Task: estimate the an independent-particle absorption spectrum with spin-orbit coupling (PBE, with HSE06's shift) result for rhombohedral IrTe6Cl3 (space group R-3c, #167) (gap: HSE06, wavelength: 589, thickness: 500).
Answer: calculated height of the onset of absorption above the band gap with spin-orbit coupling 0.43 eV, spread of the onset of absorption between polarisations with spin-orbit coupling 0.02 eV, absorption coefficient at 589 nm with spin-orbit coupling 4.78 per μm, limiting solar efficiency of a film 500 nm thick with spin-orbit coupling 19.9 %, refractive index at 589 nm with spin-orbit coupling 4.30 and birefringence at 589 nm with spin-orbit coupling 0.636

Task: estimate the an independent-particle absorption spectrum with spin-orbit coupling (PBE, with HSE06's shift) result for tetragonal Cs2KBiBr6 (cesium potassium bismuth bromide) (space group I4/m, #87) (gap: HSE06, wavelength: 805, thickness: 500).
Answer: calculated height of the onset of absorption above the band gap with spin-orbit coupling 0.00 eV, spread of the onset of absorption between polarisations with spin-orbit coupling 0.00 eV, absorption coefficient at 805 nm with spin-orbit coupling 0.00 per μm, limiting solar efficiency of a film 500 nm thick with spin-orbit coupling 1.3 %, refractive index at 805 nm with spin-orbit coupling 1.97 and birefringence at 805 nm with spin-orbit coupling 0.009

Q: What does an independent-particle absorption spectrum with spin-orbit coupling (PBE, with HSE06's shift) give for Cs2PtI6 (space group Fm-3m) (gap: HSE06, wavelength: 589, thickness: 500)?
A: The calculated height of the onset of absorption above the band gap with spin-orbit coupling is 0.32 eV, the spread of the onset of absorption between polarisations with spin-orbit coupling is 0.00 eV, the absorption coefficient at 589 nm with spin-orbit coupling is 21.00 per μm, the limiting solar efficiency of a film 500 nm thick with spin-orbit coupling is 23.6 %, the refractive index at 589 nm with spin-orbit coupling is 3.19 and the birefringence at 589 nm with spin-orbit coupling is 0.000.

Task: estimate the an independent-particle absorption spectrum with spin-orbit coupling (PBE, with HSE06's shift) result for TlSe-type TlInS2 (space group I4/mcm, #140) (gap: HSE06, wavelength: 589, thickness: 500).
Answer: calculated height of the onset of absorption above the band gap with spin-orbit coupling 1.11 eV, spread of the onset of absorption between polarisations with spin-orbit coupling 0.54 eV, absorption coefficient at 589 nm with spin-orbit coupling 0.32 per μm, limiting solar efficiency of a film 500 nm thick with spin-orbit coupling 9.2 %, refractive index at 589 nm with spin-orbit coupling 3.11 and birefringence at 589 nm with spin-orbit coupling 0.078